First-principles data

Q: What does harmonic transition-state theory on optB88-vdW//rev-vdW-DF2 give for the bond scission of adsorbed SiHCl₂ that gives SiHCl* and Cl* on ruthenium (0001) (remark: the same calculation in rev-vdW-DF2 missed its lab check on barriers; the barrier may be far too high, as the path may not begin at the reactant's lowest pose)?
A: The lg(k_fwd/s⁻¹) at 200 °C is 6.4, the lg(k_fwd/s⁻¹) at 300 °C is 7.5, the lg(k_fwd/s⁻¹) at 400 °C is 8.2 and the log₁₀(k_−1/s⁻¹), reverse step, per site with θ = 1 for each reacting adsorbate, T = 300 °C is 2.6.

Q: What does harmonic transition-state theory on RPBE//rev-vdW-DF2 give for the reaction COH* → OH* + C* on W(110)?
A: The lg(k_fwd/s⁻¹) at 200 °C is 3.9, the lg(k_fwd/s⁻¹) at 300 °C is 5.4, the lg(k_fwd/s⁻¹) at 400 °C is 6.5 and the log₁₀(k_−1/s⁻¹), reverse step, per site with θ = 1 for each reacting adsorbate, T = 300 °C is -1.8.

Q: What does harmonic transition-state theory on RPBE//rev-vdW-DF2 give for the reaction Mo(EtCp)2* + O* → Mo(cyclo[C(CHCH3)CHCHCHCH])(EtCp)* + OH* on Mo(110) (remark: the barrier may be too low, as DFT didn't follow the whole path)?
A: The log10 of the site-normalized forward rate constant in s⁻¹ at unit coverages, 200 °C is -10.6, the log10 of the site-normalized forward rate constant in s⁻¹ at unit coverages, 300 °C is -6.6, the log10 of the site-normalized forward rate constant in s⁻¹ at unit coverages, 400 °C is -3.8 and the log₁₀(k_−1/s⁻¹), reverse step, per site with θ = 1 for each reacting adsorbate, T = 300 °C is -1.5.

Q: What does harmonic transition-state theory on RPBE//rev-vdW-DF2 give for the bond scission of adsorbed CH₃I that gives CH₃* and I* on copper (111) (remark: the reactant is unbound in this method, so this means little)?
A: The lg(k_fwd/s⁻¹) at 200 °C is 5.0, the lg(k_fwd/s⁻¹) at 300 °C is 6.3 and the lg(k_fwd/s⁻¹) at 400 °C is 7.3.

Task: estimate the harmonic transition-state theory on optB88-vdW//rev-vdW-DF2 result for CH₂CHC* → CHCHC* + H* on the Si/Ti-terminated C54-TiSi₂(131) surface (lattice parameters a < b < c) (remark: the same calculation in rev-vdW-DF2 missed its lab check on barriers; the barrier may be too low, as DFT didn't follow the whole path).
Answer: lg(k_fwd/s⁻¹) at 200 °C 2.4, lg(k_fwd/s⁻¹) at 300 °C 4.1, lg(k_fwd/s⁻¹) at 400 °C 5.4 and log₁₀(k_−1/s⁻¹), reverse step, per site with θ = 1 for each reacting adsorbate, T = 300 °C 5.8

Q: What does harmonic transition-state theory on optB88-vdW//rev-vdW-DF2 give for the reaction CuCl* → Cu* + Cl* on Al-terminated θ-CuAl2(001) precovered with 3.4 CH3CH(CH2)CH3 per nm² (1.46 nm² of surface per periodic cell) (remark: the same calculation in rev-vdW-DF2 missed its lab check on clean surfaces' barriers; the surface itself rearranges; the layer rearranges into a higher form than its reference, and a lower one may exist; no saddle, as the path falls straight to the products)?
A: The lg(k_fwd/s⁻¹) at 200 °C is 10.2, the lg(k_fwd/s⁻¹) at 300 °C is 10.5, the lg(k_fwd/s⁻¹) at 400 °C is 10.7, the log₁₀(k_−1/s⁻¹), reverse step, per site with θ = 1 for each reacting adsorbate, T = 300 °C is 4.7 and the log10 of the probability of reaction per impinging gas molecule at 300 °C, provided the layer does not block it is 0.0.

Task: estimate the harmonic transition-state theory on RPBE//rev-vdW-DF2 result for Co–CH₃NC(CH₃)NCH₂ bond cleavage in adsorbed Co(CH₃NC(CH₃)NCH₂) on Co(0001), with both fragments staying adsorbed.
Answer: lg(k_fwd/s⁻¹) at 200 °C 2.8, lg(k_fwd/s⁻¹) at 300 °C 4.5, lg(k_fwd/s⁻¹) at 400 °C 5.7 and log₁₀(k_−1/s⁻¹), reverse step, per site with θ = 1 for each reacting adsorbate, T = 300 °C 9.2

Task: estimate the harmonic transition-state theory on optB88-vdW//rev-vdW-DF2 result for cyclo[CH(O)CHCH₂CH₂CHCH]* → chd* + O* on Ir(211) (chd: 1,3-cyclohexadiene) (remark: the same calculation in rev-vdW-DF2 missed its lab check on barriers).
Answer: lg(k_fwd/s⁻¹) at 200 °C 3.0, lg(k_fwd/s⁻¹) at 300 °C 4.7, lg(k_fwd/s⁻¹) at 400 °C 6.0 and log₁₀(k_−1/s⁻¹), reverse step, per site with θ = 1 for each reacting adsorbate, T = 300 °C -9.6

Task: estimate the harmonic transition-state theory on r2SCAN+rVV10//rev-vdW-DF2 result for the reaction SiF3N(CH3)2* → N(CH3)2* + SiF3* on Ni-terminated δ-Ni2Si(100) (axes b < a < c) (remark: the same calculation in rev-vdW-DF2 missed its lab check on barriers; DFT didn't follow the whole path).
Answer: lg(k_fwd/s⁻¹) at 200 °C 2.6, lg(k_fwd/s⁻¹) at 300 °C 4.3, lg(k_fwd/s⁻¹) at 400 °C 5.5, log₁₀(k_−1/s⁻¹), reverse step, per site with θ = 1 for each reacting adsorbate, T = 300 °C 3.4 and log10 of the reactive uptake coefficient per gas-surface collision at T = 300 °C -2.5

Task: estimate the harmonic transition-state theory on r2SCAN+rVV10//rev-vdW-DF2 result for the reaction Rh(Cp)* + O* → Rh* + cyclo[CH(O)CHCHCHCH]* on Rh(211) (remark: the same calculation in rev-vdW-DF2 missed its lab check on barriers; the saddle is only one stage's, and another may be higher; a much lower path may exist; DFT didn't follow the whole path; the slab's lower magnetic state isn't used).
Answer: log10 of the site-normalized forward rate constant in s⁻¹ at unit coverages, 200 °C -12.0, log10 of the site-normalized forward rate constant in s⁻¹ at unit coverages, 300 °C -7.6, log10 of the site-normalized forward rate constant in s⁻¹ at unit coverages, 400 °C -4.5 and log₁₀(k_−1/s⁻¹), reverse step, per site with θ = 1 for each reacting adsorbate, T = 300 °C 2.6

Task: estimate the harmonic transition-state theory on RPBE//rev-vdW-DF2 result for NH₂(ads) → NH(ads) + H(ads) on Si-terminated Mo₃Si(110).
Answer: lg(k_fwd/s⁻¹) at 200 °C -1.9, lg(k_fwd/s⁻¹) at 300 °C 0.7, lg(k_fwd/s⁻¹) at 400 °C 2.6 and log₁₀(k_−1/s⁻¹), reverse step, per site with θ = 1 for each reacting adsorbate, T = 300 °C 4.9

Q: What does harmonic transition-state theory on RPBE//rev-vdW-DF2 give for the reaction Pt(acac)2* → Pt(acac)* + acac* on Si-terminated PtSi(011) (axes b < a < c) (acac: acetylacetonate) (remark: DFT didn't follow the whole path)?
A: The lg(k_fwd/s⁻¹) at 200 °C is 3.0, the lg(k_fwd/s⁻¹) at 300 °C is 4.5, the lg(k_fwd/s⁻¹) at 400 °C is 5.5, the log₁₀(k_−1/s⁻¹), reverse step, per site with θ = 1 for each reacting adsorbate, T = 300 °C is -18.2 and the log10 of the reactive uptake coefficient per gas-surface collision at T = 300 °C is -10.1.